Compound; Symmetry; Case; Method; Result
intermetallic Hf5Ir2In4; Pbam, No. 55; -; r²SCAN; volume 20.2 A^3/atom
La8P3Te3S; R-3m; -; r2SCAN+rVV10; density of states at the Fermi energy 0.48 per eV per atom
intermetallic Hf6FeRu5; Immm, No. 71; ruthenium-99 Mössbauer spectra; r²SCAN; average isomer shift relative to Ru metal -0.06 mm/s
potassium manganese bromide KMnBr4; P-1, No. 2; -; r2SCAN+U+rVV10 shifted to the HSE06 gap; "long-wavelength refractive index 2.20; high-frequency dielectric constant ε_∞ 4.82; optical constant n at 589 nm 2.02; optical birefringence (λ → ∞) 0.592; Δn(589 nm) 0.333; energy at which direct absorption first reaches 1 per micrometre 1.43 eV"